First-principles data

DyI₃ (dysprosium triiodide) [C2/m] / r2SCAN+rVV10 / electron m* (∥ b): 0.58 m_0 / electron effective mass at 10° from [101]: 0.71 m_0 / electron effective mass at 10° from [101̄]: 1.5 m_0
YSeF [Cmcm] / DFT-r2SCAN / effective electron mass in the a direction: 1.1 m_0 / electron effective mass along [001]: 2.1 m_0 / electron m* (∥ b): 11 m_0